{"formula": "monoclinic Sr2Ca3Bi4(30-2) slab", "sg": "P2_1/c, #14", "xc": "r2SCAN+rVV10", "surface energy σ [J/m²]": 0.69}
{"formula": "tetragonal ThIr2Si2(103) slab", "sg": "P4/nmm, #129", "xc": "r2SCAN meta-GGA", "surface energy σ [J/m²]": 1.80}
{"formula": "B2 ruthenium aluminide(210) slab", "xc": "r2SCAN meta-GGA", "surface energy σ [J/m²]": 2.69}
{"formula": "beta-NaFeO2-type magnesium silicon nitride(010) slab", "xc": "r2SCAN meta-GGA", "surface energy σ [J/m²]": 2.16}
{"formula": "CaFeO4", "sg": "I41/a", "case": "(112) surface", "xc": "r2SCAN meta-GGA", "surface energy σ [J/m²]": 0.96}
{"formula": "rhombohedral Zr5Sn2C3(0001) slab", "sg": "R-3m, #166", "xc": "r2SCAN meta-GGA", "surface energy σ [J/m²]": 1.95}
{"formula": "cubic NiCr2Te4(111) slab", "sg": "Fd-3m, #227", "xc": "r2SCAN meta-GGA", "surface energy σ [J/m²]": 0.46}
{"formula": "tetragonal Ba3In2O6(001) slab", "sg": "I4/mmm, #139", "xc": "r2SCAN+rVV10", "surface energy σ [J/m²]": 0.81}
{"formula": "La2Pd6H", "sg": "Fm-3m", "case": "(211) surface", "xc": "r2SCAN meta-GGA", "surface energy σ [J/m²]": 1.22}
{"formula": "monoclinic Rb4P2Se9(010) slab", "sg": "C2/c, #15", "xc": "r2SCAN+rVV10", "surface energy σ [J/m²]": 0.22}
{"formula": "orthorhombic In8SiO14(101) slab", "sg": "Pmc2_1, #26", "xc": "r2SCAN meta-GGA", "surface energy σ [J/m²]": 0.85}
{"formula": "spinel ZFO(110) slab", "xc": "r2SCAN+U", "surface energy σ [J/m²]": 1.55}
{"formula": "MgSnAsP", "sg": "I212121", "case": "(211) surface", "xc": "r2SCAN+rVV10", "surface energy σ [J/m²]": 0.90}
{"formula": "trigonal FeCo5(10-13) slab", "sg": "P-3m1, #164", "xc": "r2SCAN meta-GGA", "surface energy σ [J/m²]": 2.69}
{"formula": "icosahedral boron arsenide (B6As)", "case": "(20-25) slab", "xc": "r2SCAN+rVV10", "surface energy σ [J/m²]": 3.16}
{"formula": "In3AsSe3", "sg": "R3m", "case": "(10-11) surface", "xc": "r2SCAN+rVV10", "surface energy σ [J/m²]": 0.28}
{"formula": "Lu2MgS4", "sg": "Fd-3m", "case": "(210) surface", "xc": "r2SCAN meta-GGA", "surface energy σ [J/m²]": 0.86}
{"formula": "monoclinic Nb2NiSi2(20-1) slab", "sg": "C2/m, #12", "case": "non-spin-polarized", "xc": "r2SCAN meta-GGA", "surface energy σ [J/m²]": 2.30}
{"formula": "MgRh2P", "sg": "Cmcm", "case": "(041) surface", "xc": "r2SCAN meta-GGA", "surface energy σ [J/m²]": 1.45}
{"formula": "orthorhombic Na3Ag3Ga8(130) slab", "sg": "Immm, #71", "xc": "r2SCAN meta-GGA", "surface energy σ [J/m²]": 0.70}
{"formula": "NdPa2O6", "sg": "P-3m1", "case": "(0001) surface", "xc": "r2SCAN+rVV10", "surface energy σ [J/m²]": 1.33}
{"formula": "orthorhombic Hf2ZnC(150) slab", "sg": "Cmcm, #63", "xc": "r2SCAN meta-GGA", "surface energy σ [J/m²]": 1.89}
{"formula": "tetragonal Nb3Si(130) slab", "sg": "I-4, #82", "xc": "r2SCAN meta-GGA", "surface energy σ [J/m²]": 2.49}
{"formula": "inverse Heusler Fe2CoSi(210) slab", "sg": "F-43m, #216", "xc": "r2SCAN meta-GGA", "surface energy σ [J/m²]": 2.51}